Simulation summary

3C-SiC (F-43m); PBEsol; mass density: 3.215 g cm⁻³; mean NN distance: 1.888 Å; mean C–neighbor distance (4 nearest neighbors): 1.888 Å; mean Si–neighbor distance (4 nearest neighbors): 1.888 Å [experimental value: density 3.15 g/cm³ (beta, single crystal)]
Ga2Al2PN3 (I-42m); LDA; mass density: 4.380 g cm⁻³; mean NN distance: 1.981 Å; lattice constant a: 4.679 Å; cell length c: 18.45 Å; mean P–neighbor distance (4 nearest neighbors): 2.218 Å; mean N–neighbor distance (4 nearest neighbors): 1.961 Å
In6TeSe2S3 (No. 8); PBE+D3(BJ); mass density: 5.143 g cm⁻³; mean NN distance: 2.617 Å; lattice constant a: 6.945 Å; lattice constant b: 12.03 Å; cell length c: 8.590 Å; angle β between the conventional lattice vectors a and c: 105.5 degrees
spinel ZnGa2O4 (No. 227); PBEsol; mass density: 6.129 g cm⁻³; mean NN distance: 1.980 Å; lattice constant a: 8.352 Å; mean Zn–neighbor distance (4 nearest neighbors): 1.973 Å [experimental value: density 6.1544 g/cm³, a = 8.32 Å (spinel)]
YTh3N4 (No. 221); r2SCAN; mass density: 10.44 g cm⁻³; mean NN distance: 2.557 Å; lattice constant a: 5.114 Å; mean Th–neighbor distance (6 nearest neighbors): 2.557 Å; mean Y–neighbor distance (6 nearest neighbors): 2.557 Å
In3Ga3Al4Sb10 (No. 6); PBEsol; mass density: 5.101 g cm⁻³; mean NN distance: 2.680 Å; lattice constant a: 7.655 Å; lattice constant b: 4.438 Å; cell length c: 18.19 Å; angle β between the conventional lattice vectors a and c: 98.08 degrees
Ti2NbCo4Al5 (No. 6); PBEsol; mass density: 5.781 g cm⁻³; mean NN distance: 2.535 Å; lattice constant a: 5.383 Å; lattice constant b: 3.676 Å; cell length c: 8.542 Å; angle β between the conventional lattice vectors a and c: 108.1 degrees
FeNi (No. 221); PBEsol; mass density: 8.619 g cm⁻³; mean NN distance: 2.429 Å; mean Fe–neighbor distance (8 nearest neighbors): 2.429 Å; mean Ni–neighbor distance (8 nearest neighbors): 2.429 Å [experimental value: FeNi (tetrataenite, P4/mmm): density 8.275 g/cm³ (calculated from cell)]
Mn2AsPO8 (No. 38); PBE; mass density: 4.079 g cm⁻³; mean NN distance: 1.675 Å; lattice constant a: 6.532 Å; lattice constant b: 5.427 Å; cell length c: 7.895 Å; mean P–neighbor distance (4 nearest neighbors): 1.560 Å
BaSiGe (No. 109); PBEsol; mass density: 5.056 g cm⁻³; mean NN distance: 2.713 Å; lattice constant a: 4.670 Å; cell length c: 14.34 Å; mean Ge–neighbor distance (3 nearest neighbors): 2.546 Å; mean Si–neighbor distance (3 nearest neighbors): 2.546 Å
CdHgZr2P3Cl3 (No. 8); PBE+D3(BJ); mass density: 5.113 g cm⁻³; mean NN distance: 2.572 Å; lattice constant a: 17.79 Å; lattice constant b: 3.773 Å; cell length c: 6.764 Å; angle β between the conventional lattice vectors a and c: 96.21 degrees
Mg3ZnS3Se (Amm2); PBE; mass density: 2.802 g cm⁻³; mean NN distance: 2.428 Å; lattice constant a: 4.041 Å; lattice constant b: 8.060 Å; cell length c: 11.41 Å; mean Zn–neighbor distance (4 nearest neighbors): 2.432 Å
Ga4PN3 (No. 215); PBE; mass density: 5.282 g cm⁻³; mean NN distance: 2.057 Å; lattice constant a: 4.800 Å; mean P–neighbor distance (4 nearest neighbors): 2.237 Å; mean N–neighbor distance (4 nearest neighbors): 2.031 Å
Li2Pd2PtSN8 (C2/m); PBE; mass density: 6.136 g cm⁻³; mean NN distance: 1.898 Å; lattice constant a: 10.10 Å; lattice constant b: 6.136 Å; cell length c: 5.871 Å; angle β between the conventional lattice vectors a and c: 122.7 degrees
PdPt2Ni3Ge2Si (No. 6); PBEsol; mass density: 11.77 g cm⁻³; mean NN distance: 2.357 Å; lattice constant a: 6.217 Å; lattice constant b: 3.487 Å; cell length c: 6.288 Å; angle β between the conventional lattice vectors a and c: 118.9 degrees
Mg3CdO4 (Pm-3m); r2SCAN; mass density: 4.885 g cm⁻³; mean NN distance: 2.196 Å; lattice constant a: 4.393 Å; mean Mg–neighbor distance (6 nearest neighbors): 2.196 Å; mean Cd–neighbor distance (6 nearest neighbors): 2.196 Å